Simulation summary

We ran r²SCAN with HSE06 band edges on the Na_Li defect in HLi (Fm-3m) and found that its trap level Et − Ev (0/2+) is 0.96 eV and its trap depth Ec − Et (0/2+) is 3.01 eV. We ran r²SCAN with HSE06 band edges on Ge on Te's site in BaGeTeO6 (P312) and found that its trap level Et − Ev (1-/0) is 1.78 eV, its trap depth Ec − Et (1-/0) is 3.24 eV, its trap level Et − Ev (2-/1-) is 2.43 eV and its trap depth Ec − Et (2-/1-) is 2.60 eV. We ran r²SCAN+U on the MnNiO7P2(20-1) surface (C2) (O-terminated, with O, half a layer of NiMnP2O2 and O beneath, from the bulk band edges) and found that its ionisation energy is 7.51 eV. We ran r2SCAN meta-GGA on the (111) surface of Ti6Co7Al16 (Fm-3m) (ending in 3 Al over Al) and found that its WF is 4.48 eV. When the (101) surface of CaRhIn4 (Pmma) (ending in In over Ca) is calculated with r2SCAN meta-GGA, the WF is 4.10 eV. When the Co_Mo defect in 2H-MoS2 (in the growth that favours it most) is calculated with r²SCAN+rVV10 with HSE06 band edges, the formation energy at the VBM for charge state +1 is 2.68 eV, the formation energy at the VBM for charge state 0 is 2.74 eV, the formation energy at the VBM for charge state -1 is 3.41 eV, the formation energy at the VBM for charge state -2 is 4.41 eV and the formation energy at the VBM for charge state -3 is 6.25 eV. We ran r²SCAN+rVV10 on a self-trapped electron in Ba3In2P4 (C2/c) (remark: no self-trapped carrier was found) and found that its trapping energy E_trap is 0.00 eV. We ran HSE06 hybrid DFT on the NaP15(1-10) surface (P-1) (terminated by half a layer of Na, with P beneath, from the bulk band edges) and found that its electron affinity is 3.15 eV. We ran HSE06 hybrid DFT on a random alloy of MgSi0.5Ge0.5P2 (I-42d) and found that its conduction band edge near k = (0.1, 0, 1) relative to the VBM is 2.30 eV. When the HKNO2P(10-11) surface (R-3) (terminated by O (out of O2N), with H, PNH, ON (out of O2N) and O beneath) is calculated with r2SCAN meta-GGA, the ESS − EV (filled surface states) is 0.67 eV, the depth of empty surface states below the conduction band minimum is 0.27 eV and the azimuthally averaged tensile surface stress is -0.2 N/m. When the V_Ba defect in clinobarylite (BaBe2O7Si2) is calculated with DD-RSH-CAM, the trap level Et − Ev (1-/1+) is 2.40 eV, the trap depth Ec − Et (1-/1+) is 7.47 eV, the trap level Et − Ev (2-/1-) is 3.02 eV and the trap depth Ec − Et (2-/1-) is 6.85 eV. When the (La_Hf–S_O) defect complex in monoclinic HfO2 is calculated with HSE06 hybrid DFT (remark: the host may rearrange around La_Hf–S_O(+7); La_Hf–S_O(+7) may not be converged; a level of La_Hf–S_O may be missing; shallow levels aren't counted), the highest stable charge state q_max is 7 e.